Calculated properties

1. Rh2Si-terminated MnP-type RhSi(101) / 7.7 Cl atoms per nm² / Rh2Si-terminated MnP-type RhSi(101) junction, listed from the bottom up, close-packed rows parallel, the two leads twinned: r²SCAN (remark: this method missed its lab check; an idealized interface; the parted faces rebuild) work of separation W_sep at the weakest plane 0.50 J m⁻²
2. amorphous In-Zn oxide (In:Zn = 5:1), In atom (bonded to 4 O; 3.40 Å from the defect) at an O vacancy holding two H (charge 0; as two H on metals; the missing O was bonded to 4 In and 1 Zn; nearest metals Zn at 1.7 Å, In at 2.4 Å, In at 2.6 Å, In at 2.7 Å and In at 2.7 Å): HSE06 on r²SCAN geometries (remark: such values missed their lab check, which had only other elements; a learned potential made the glass) ¹¹⁵In nuclear quadrupole coupling constant (C_Q) 337 MHz
3. reaction Al(CH3)2(Cp)* → Al(CH3)(Cp)* + CH3* on Al-terminated Al3Ti(110): rev-vdW-DF2 (remark: this method missed its lab check; no saddle was found on the path; a reactant or product has no intact minimum) apparent barrier along the proposed path, referenced to the gas-phase reactant -1.21 eV
4. a free-standing (111) film of 3 cation layers cut from cubic (fluorite, Fm-3m) CeO2, bare: r²SCAN+rVV10 (remark: the same calculation in HSE06 missed its lab check; the k-mesh can miss a band edge) depth of the bulk valence band maximum below the average of the two surface vacuum levels 6.66 eV
5. InGaZnO4 (amorphous, quench rate = 270 K/ps), O atom (of a hydroxyl; neighbours Ga at 1.86 Å (which has 4 O); H at 0.974 Å; 0.97 Å from the defect) at interstitial H (charge -1; as a hydroxyl; nearest metals Ga at 2.2 Å, Ga at 2.3 Å, Ga at 2.6 Å, Zn at 2.7 Å and Ga at 2.8 Å): r²SCAN (remark: such values missed their lab check; a learned potential made the glass; metals trap two of the electrons, and in HSE06 such forms are almost never as stable as charge +1; includes a lasting rearrangement of the glass; the sign means little, as η is near 1) C_Q (e²qQ/h) of ¹⁷O -6.19 MHz, ηQ 0.92
6. amorphous multicomponent oxide with In, Ga and Zn cations in a mole ratio of 2:1:2, In atom (neighbours O at 2.02, 2.10, 2.20, 2.37 and 2.42 Å; nearest metal Zn at 3.15 Å; 2.07 Å from the defect) at an O vacancy (charge +2; the missing O was bonded to 2 In and 1 Zn; nearest metals In at 2.1 Å, In at 2.4 Å, Zn at 2.7 Å, Ga at 3.1 Å and Zn at 3.4 Å): LAK on r²SCAN geometries (remark: such values missed their lab check, which had only other elements; a learned potential made the glass) ¹¹⁵In nuclear quadrupole coupling constant (C_Q) -317 MHz, ηQ 0.63
7. bare W(110), surface W atom (bonded to 10 W, and to W and Cl of the adsorbate; level with the adsorbate-free surface's top heavy atom; one of 2 alike) beside reacted WCl5 (split into Cl3W (on W) and 2 × Cl (on W)), coverage 0.88 per nm²: r²SCAN on r²SCAN+rVV10 geometries (remark: other products may be lower) ground-state partial charge on W from Bader analysis 0.09 e, Bader charge on W in the core-hole state, including the charge of the hole -0.52 e, initial-state ΔBE(W 4f7/2) range across like atoms (max − min) 0.26 eV
8. SiClF2(ads) → SiClF(ads) + F(ads) on Si-terminated CoSi2(111): r²SCAN+rVV10//rev-vdW-DF2 (remark: the same calculation in rev-vdW-DF2 missed its lab check) energy barrier for the surface reaction from the adsorbed initial state 0.59 eV